CoZnKH6 in P312, at 5 GPa by DFT-HSE06 -> theoretical smallest valence-to-conduction band gap at the same k-point 3.666 eV
Sc4AsTeSe3 in P-1, P-1 configuration, 39% heteroatomic pairs by DFT-r2SCAN -> N(E) within ~0.4 eV of EF 0.348 states/eV per atom, ΔE vs. Cm order -10.36 meV per atom
Ni2HfSi2 in I4/mmm, uniaxial strain ∥ [100]: -1.5% by DFT (LDA) -> N(E) within ~0.2 eV of EF 0.538 states/eV per atom
ordered Cd0.5Zn0.5Te in P-4m2 by DFT-PBEsol -> CBM effective mass 0.07 m₀
In6N4PAs in P3m1 by DFT-r2SCAN -> formation energy from the elements -0.03 eV atom⁻¹
TaMo in Pm-3m by DFT-PBEsol -> formation energy from the elements -0.19 eV atom⁻¹
In6ZnBa in P4/mmm by r2SCAN+SOC -> theoretical Eg 0.00 eV
AlFeGe in I4mm by DFT-r2SCAN -> bulk modulus B0 152 GPa
Sn2Al4PtSc2 in I4/mmm by SevenNet-0 (machine-learned potential) -> stiffness matrix element C44 7.54 GPa, polycrystalline Poisson's ratio ν (Hill average) 0.406, polycrystalline P-wave velocity 4.147 km s⁻¹, transverse elastic wave velocity in the polycrystal 1.647 km s⁻¹, Debye temperature derived from elastic moduli 204.2 K
open-framework Si (Si24) in Cmcm by MS0 -> CBM effective mass 0.32 m₀ [lab value: Si (phase not stated): electron mass 0.19 m_e (light electrons (smaller of two masses))]
MnTi7B8 in Cm by SCAN+rVV10 -> theoretical Eg 0.00 eV
PdCo3Fe4 in I4/mmm by DFT-PBEsol -> a-axis length 3.834 Å, c-axis length 12.59 Å, crystallographic density Dx 9.090 g/cm^3, average nearest-neighbor distance 2.441 Å